DFT results

Ag$_{3}$Ca$_{3}$As$_{2}$Sb (P-62m, no. 189), (10-10) face, 18.7 Å film by PBEsol → surface energy 1.0 J/m2
Sn$_{10}$Ca$_{3}$Sr$_{3}$ (C2, no. 5) by SevenNet-0 (machine-learned potential) → volume 31 Å³/atom
Al$_{5}$Ni$_{3}$PtRu (P4mm, no. 99), (110) face, 4.2 Å film by HSE12 → work function 4.8 eV
In3Ga2Te5 (I4/mmm), (110) surface, 9.1 Å film by r2SCAN → work function 4.7 eV
In3AlAs3Sb (Pmm2), neutral Al-on-Sb antisite, 32-atom cell by optB86b-vdW (remark: doubtful: the moment doesn't fit the electron count, so bands are partly filled on this k-mesh) → net spin moment of the cell 0.833 μB, largest spin moment on one atom 0.055 μB
AuKTe (P6$_{3}$/mmc, no. 194), Pb-for-Au substitution (Pb$_{\mathrm{Au}}$), 12.5% Pb by r2SCANh (remark: doubtful: a missing or small moment may come from starting with too little spin, or none) → net spin moment of the cell 0.000 μB, largest spin moment on one atom 0.000 μB
Zn3Al2Sn3N8 (Pm), neutral N vacancy (site 3 of 8), 32-atom cell by r2SCAN → density of states within about 0.4 eV of the Fermi level 0.117 states/eV per atom
PbRb$_{2}$O$_{3}$ (Pnma, no. 62), (110) face, 7.9 Å film by r2SCAN → calculated band gap 2.1 eV
CoIr$_{4}$Ru$_{4}$ (I4/mmm, no. 139), neutral vacancy on the Ru sublattice (V$_{\mathrm{Ru}}$), 27-atom cell, from the pure elements by PET-OMat-S (machine-learned potential) → defect formation energy 2.3 eV
Al$_{2}$Ag$_{5}$ (R-3m, no. 166), (10-11) face, 7.5 Å film by r2SCAN → mean distance to the nearest neighbour 2.709 Å, shortest distance between two atoms 2.624 Å
YScFe2CGe2 (Cm), (010) surface, 5.8 Å film by HSE06 → calculated band gap 0.0 eV
MgCd4BeS3Te3 (Cm) by WC → energy of formation -0.6 eV/atom
PdCs$_{2}$S$_{2}$ (Immm, no. 71), (010) face, 7.4 Å film by SevenNet-0 (machine-learned potential) → surface energy 0.3 J/m2
MgTiTa (P4/nmm), (110) surface, 4.6 Å film by r2SCAN+SOC → work function 4.0 eV
Ta4NbC5 (I4/m), (001) surface, 6.7 Å film by PBEsol → surface energy 1.8 J/m2
Ge$_{3}$Te$_{4}$ (C2/m, no. 12), (001) face, 12.4 Å film by PBEsol → density of states within about 0.2 eV of the Fermi level 0.359 states/eV per atom
IrMnCrSi (F-43m, no. 216) by PBEsol (remark: doubtful) → net moment 0.5 μB/atom
Ag$_{4}$LaMg$_{2}$Ca (R-3m, no. 166), neutral vacancy on the La sublattice (V$_{\mathrm{La}}$), 32-atom cell, from the pure elements by PBEsol+D3(BJ) (remark: doubtful: it includes the strain energy of another functional's geometry) → defect formation energy 2.4 eV
Al$_{4}$CuAg$_{2}$Ir (P3m1, no. 156) by PET-OMat-S (machine-learned potential) → energy of formation -0.3 eV/atom
Al$_{6}$AgNiRu$_{2}$ (C2, no. 5) by PBEsol → density of states within about 0.4 eV of the Fermi level 0.214 states/eV per atom
Zr6IrTe2 (P-62m) by PBEsol → density of states within about 0.4 eV of the Fermi level 0.703 states/eV per atom
A15 Nb3Al (Pm-3n), Co substituting for Nb, 1 in 24 by GAM → substitution energy 0.3 eV
PbAl2ZrO6 (P-3m1), (10-10) surface, 11.9 Å film by HSEsol → ionization energy 5.6 eV
Y$_{2}$OS$_{2}$ (P2$_{1}$/c, no. 14), As-for-S substitution (As$_{\mathrm{S}}$) (5-fold site), 1 in 16 by PBEsol → net spin moment of the cell 1 μB, largest spin moment on one atom 0.412 μB